Simulation summary

Calculations on a thin (100)-oriented layer of CoNiCu (~12 Å slab cut parallel to the {0001} planes of the hexagonal parent structure) with r2SCAN meta-GGA yield an electronic DOS in a window of about ±0.2 eV centered on the Fermi energy of 0.824 states/eV per atom, a spin polarization ratio near the Fermi energy of -62.81 % and a largest atomic spin magnetic moment of 1.969 Bohr magnetons.
Calculations on a 2D sheet of MoReS<sub>4</sub> (No. 8) (1-layer-thick film) with optB88-vdW yield an electronic DOS in a window of about ±0.2 eV centered on the Fermi energy of 0.559 states/eV per atom.
Calculations on the (010) facet of ordered NiGe<sub>0.5</sub>Si<sub>0.5</sub> (No. 26) (t<sub>film</sub> = 11.3 Å) with DFT (PBEsol) yield an electronic DOS in a window of about ±0.2 eV centered on the Fermi energy of 0.484 states/eV per atom.
With DFT (PBE), we obtain for the (100) surface of VWC (Pmn21) (5.9 Å film) an electronic DOS in a window of about ±0.2 eV centered on the Fermi energy of 0.902 states/eV per atom.
Calculations on the (110) facet of KTl<sub>2</sub>Bi (No. 225) (t<sub>film</sub> = 11.5 Å) with revPBE yield an electronic DOS in a window of about ±0.2 eV centered on the Fermi energy of 0.251 states/eV per atom.
Calculations on the (010) facet of WSiGe (No. 59) (t<sub>film</sub> = 8.0 Å) with r2SCAN meta-GGA yield an electronic DOS in a window of about ±0.2 eV centered on the Fermi energy of 0.569 states/eV per atom.
With PBE+D3(BJ), we obtain for a 2D sheet of HfSnSe<sub>2</sub>Te<sub>2</sub> (No. 6) (1-layer-thick film) an electronic DOS in a window of about ±0.2 eV centered on the Fermi energy of 0.249 states/eV per atom.
With DFT (PBEsol), we obtain for the (010) facet of AgCu<sub>4</sub>Al<sub>5</sub> (No. 8) (t<sub>film</sub> = 4.1 Å) (remark: doubtful) an electronic DOS in a window of about ±0.2 eV centered on the Fermi energy of 0.397 states/eV per atom.
With DFT (PBE), we obtain for the (110) facet of Zr<sub>2</sub>PtZn (No. 99) (t<sub>film</sub> = 4.7 Å) an electronic DOS in a window of about ±0.2 eV centered on the Fermi energy of 0.868 states/eV per atom.
Calculations on Mg5Au (R32) with DFT (PBE) yield an electronic DOS in a window of about ±0.2 eV centered on the Fermi energy of 0.309 states/eV per atom.
Calculations on the (0001) facet of TaW<sub>3</sub> (No. 166) (t<sub>film</sub> = 5.6 Å) with DFT (PBE) yield an electronic DOS in a window of about ±0.2 eV centered on the Fermi energy of 0.955 states/eV per atom.
With DFT (PBEsol), we obtain for the (100) surface of Ta2TiC3 (C2/m) (19.8 Å film) an electronic DOS in a window of about ±0.2 eV centered on the Fermi energy of 0.332 states/eV per atom.
With r2SCAN meta-GGA, we obtain for the (010) facet of Ti<sub>3</sub>Cu<sub>2</sub>Al (No. 59) (t<sub>film</sub> = 16.7 Å) an electronic DOS in a window of about ±0.2 eV centered on the Fermi energy of 0.679 states/eV per atom.
Calculations on the (11-20) facet of Zr<sub>2</sub>CSn MAX phase (t<sub>film</sub> = 8.4 Å) with DFT (PBE) yield an electronic DOS in a window of about ±0.2 eV centered on the Fermi energy of 0.488 states/eV per atom.
With r2SCAN meta-GGA, we obtain for the (010) facet of TiAl<sub>2</sub> (No. 65) (t<sub>film</sub> = 18.2 Å) an electronic DOS in a window of about ±0.2 eV centered on the Fermi energy of 0.424 states/eV per atom.
Calculations on a thin (001)-oriented layer of germania (thickness ≈ 9 Å, S substituted for the outermost O) with optB88-vdW yield an electronic DOS in a window of about ±0.2 eV centered on the Fermi energy of 0.081 states/eV per atom.
With DFT-LDA, we obtain for a 2D sheet of BiVC<sub>2</sub> (No. 156) (2-layer-thick film) an electronic DOS in a window of about ±0.2 eV centered on the Fermi energy of 0.506 states/eV per atom.
With DFT-LDA, we obtain for rock-salt zirconium nitride (No. 225) an electronic DOS in a window of about ±0.2 eV centered on the Fermi energy of 0.324 states/eV per atom and a mean Fermi speed of 10.43 10⁵ m/s.
Calculations on ordered Ta<sub>0.5</sub>Nb<sub>0.5</sub>As<sub>0.5</sub>P<sub>0.5</sub> (No. 44) with DFT (PBE) yield an electronic DOS in a window of about ±0.2 eV centered on the Fermi energy of 0.177 states/eV per atom.
Calculations on PtSeTe (No. 156) with DFT-LDA yield an electronic DOS in a window of about ±0.2 eV centered on the Fermi energy of 0.336 states/eV per atom.
Calculations on the (001) facet of MnP-type nickel germanide (t<sub>film</sub> = 8.6 Å) with DFT (PBEsol) yield an electronic DOS in a window of about ±0.2 eV centered on the Fermi energy of 0.490 states/eV per atom.
Calculations on HfTi3N4 (C2/m) with DFT (PBE) yield an electronic DOS in a window of about ±0.2 eV centered on the Fermi energy of 0.422 states/eV per atom.
With r2SCAN meta-GGA, we obtain for the (001) facet of MoAl<sub>12</sub> (No. 204) (t<sub>film</sub> = 7.5 Å) an electronic DOS in a window of about ±0.2 eV centered on the Fermi energy of 0.371 states/eV per atom.
Calculations on the (110) surface of IrNi2Au (Pmmm) (8.7 Å film) with DFT (PBEsol) yield an electronic DOS in a window of about ±0.2 eV centered on the Fermi energy of 1.525 states/eV per atom, a spin polarization ratio near the Fermi energy of -22.40 % and a largest atomic spin magnetic moment of 0.501 Bohr magnetons.
With r2SCAN meta-GGA, we obtain for the (11-20) facet of PdAg<sub>3</sub> (No. 187) (t<sub>film</sub> = 8.4 Å) an electronic DOS in a window of about ±0.2 eV centered on the Fermi energy of 0.443 states/eV per atom.
Calculations on the (11-20) facet of PtIr (No. 166) (t<sub>film</sub> = 9.6 Å) with DFT (PBEsol) yield an electronic DOS in a window of about ±0.2 eV centered on the Fermi energy of 1.572 states/eV per atom.
With vdW-DF2, we obtain for the (010) facet of nickel monosilicide (No. 59) (t<sub>film</sub> = 11.4 Å) an electronic DOS in a window of about ±0.2 eV centered on the Fermi energy of 0.343 states/eV per atom.
With DFT (PBE), we obtain for the (100) surface of YB4 (P4/mbm) (7.1 Å film) (remark: doubtful) an electronic DOS in a window of about ±0.2 eV centered on the Fermi energy of 0.198 states/eV per atom.
Calculations on the (110) facet of MoGeSi (No. 107) (t<sub>film</sub> = 9.2 Å) with DFT (PBEsol) yield an electronic DOS in a window of about ±0.2 eV centered on the Fermi energy of 0.544 states/eV per atom.
Calculations on the (10-10) surface of RhCo2 (P-3m1) (4.5 Å film) with DFT (PBEsol) yield an electronic DOS in a window of about ±0.2 eV centered on the Fermi energy of 1.421 states/eV per atom, a spin polarization ratio near the Fermi energy of -46.24 % and a largest atomic spin magnetic moment of 1.998 Bohr magnetons.
With PBE+D3(BJ), we obtain for the (110) surface of fcc Ca (Fm-3m) (17.4 Å film) an electronic DOS in a window of about ±0.2 eV centered on the Fermi energy of 1.341 states/eV per atom.
With DFT (PBEsol), we obtain for the (100) surface of Zr3Ga2 (P4/mbm) (7.3 Å film) an electronic DOS in a window of about ±0.2 eV centered on the Fermi energy of 1.424 states/eV per atom.